First-principles data

formula, space group, system, method, remark, result
(010)-oriented NaAlSe2 surface, "C2/c, #15", film thickness 8.8 Å, MS1, doubtful: it includes the strain energy of another functional's geometry, surface energy per unit area 0.12 J/m²
(110)-oriented CsPSSe2 surface, "Immm, #71", film thickness 17.0 Å, LDA, -, calculated E_gap 1.39 eV
Al2O3, Pbcn, "Pb substituting for Al, 1 in 16", PBEsol+D3(BJ), -, net μ_spin per cell 0.926 Bohr magnetons; maximum atom-resolved spin moment 0.255 Bohr magnetons
MgSn2, "R32, #155", "Mn_Mg defect, site fraction 1/8", HSE06, doubtful: it includes the strain energy of another functional's geometry, energy of substitution 0.56 eV
VCr3, Cmcm, "(001) surface, 4.0 Å film", r2SCAN+rVV10, -, surface energy per unit area 3.69 J/m²
(001)-oriented Hf2CrN3 surface, "Immm, #71", film thickness 9.2 Å, HSEsol, -, DOS within ~0.2 eV of EF 0.204 states/eV per atom; spin polarization near EF 15.52 %; maximum atom-resolved spin moment 2.698 Bohr magnetons
Ti10B5CSi4, "Pm, #6", -, HSE06, doubtful: it includes the strain energy of another functional's geometry, Ti5C3Si2–Ti5B3Si2 mixing energy (R-3m endmembers as reference) -7.991 meV/atom
TiNbSi4, "C2/m, #12", -, r2SCAN, -, minimum interatomic distance 2.351 angstrom